Computed values

Crystal; Case; Method; Remark; Result
O-vacancy defect with NH added, near the a-Al2O3/a-InGa3Zn2O8 heterointerface; 0.7 Å into the a-Al2O3 from interface 1; TASK; "one site in one model; a metastable level in HSE06; includes a wider rearrangement of the stack; the same calculation in HSE06 missed its lab check"; transition level above valence band of amorphous InGa3Zn2O8 (+2/+1) 1.12 eV
near-interfacial V_O defect with one N atom added, a-HfO2 on a-InGa3Zn2O8; 0.7 Å into the a-InGa3Zn2O8 from interface 1; r2SCAN meta-GGA; "one site in one model; one charge is only metastable; the glass itself may hold the carrier; includes a wider rearrangement of the stack; the same calculation in HSE06 missed its lab check"; "transition level above valence band of amorphous InGa3Zn2O8 (+2/+1) 1.86 eV; transition level above valence band of amorphous InGa3Zn2O8 (+1/0) 1.99 eV; transition level above valence band of amorphous InGa3Zn2O8 (+1/-1) 1.80 eV"